## hexagonal La2O3 in P-3m1, Si on La's site next to a vacancy of La, charge -1, spin 1/2, about C1 symmetry, nucleus: La with 7 O at 2.35 to 2.67 Å, 2.49 Å from the atom with the most spin, mean of 2 alike
DD-PBE0 on HSE06 geometries results
remark: this charge is never the stable one; the isotropic part lacks core polarization
isotropic hyperfine constant a_iso of ¹³⁹La: -29.3 MHz
lanthanum-139 axial hyperfine parameter b (with A∥ = a + 2b): 1.82 MHz